Simulation summary

hexagonal HgZnS2 (mercury zinc sulfide) in P63mc, #186, +1.5% uniaxial strain along [1-100] by PBE+D3(BJ) → theoretical band gap 0.6 eV
orthorhombic Ga3Al2AsSb4 in Imm2, #44 by PBE0 → theoretical band gap 1.6 eV